DFT results

Formula & Symmetry & Case & Functional & Remark & Result \\
\hline
Ge2Si & Imma & - & HSE06@PBE & - & calculated smallest direct gap 0.977 eV \\
alpha-SnO & - & neutral H interstitial, 32-atom cell, Sn-rich & PET-OMat-S (machine-learned potential) & doubtful: it includes the strain energy of another functional's geometry & formation energy 1.2 eV \\
Ni2GeSi (010) & Pmn2_1 & 5.3 Å film & LDA & - & calculated band gap 0.0 eV \\
GaSn & I-4m2 & (100) surface, 11.1 Å film & PET-OMat-S (machine-learned potential) & - & surface energy 0.3 J/m² \\
HfZrO4 & P21 & (001) surface, 10.4 Å film & PBE0@PBE & - & calculated smallest direct gap 5.246 eV \\
K2ICl & P4/mmm & - & PBE+SOC & - & energy of mixing from KI and KCl in the Fm-3m structure 50.29 meV/atom \\
GaAlB10N10As2 & P1 & - & GFN1-xTB (tight binding) & doubtful & hole mass (harmonic mean over directions) 3.288 m_e \\
MoSeTe & R3m & 2D sheet, 3 layers & PBE+D3(BJ) & doubtful: the gap is so narrow that the bands may be inverted & mean electron effective mass 0.65 electron masses \\